Computed values

Formula	System	Method	Remark	Result
amorphous InGaZnO4 of low density (4.75 g/cm³)	O atom (bonded to 2 In and 1 Ga; 3.20 Å from the defect) at an O vacancy (charge 0; the missing O was bonded to 2 In and 1 Zn; nearest metals Zn at 1.6 Å, In at 1.9 Å, In at 2.5 Å, Ga at 3.0 Å and Ga at 3.5 Å)	r2SCAN	not checked against measurements; a learned potential made the glass; with the core hole its sign may differ	initial-state O 1s binding-energy shift (relative to its element's mean in the defect-free film) 0.04 eV; initial-state O 1s binding-energy shift (relative to the same atom without the defect) 0.22 eV
restructured surface of fluorine-containing amorphous SiO₂ following uptake of 4.1 HF per nm²	A = 1.45 nm² per surface cell	HSE06//r2SCAN+rVV10	a rebuilt layer, which a real surface needn't reach; one patch of a glass that a learned potential made	shift of the vacuum level from the unmodified surface (against the potential deep in the slab) -0.35 eV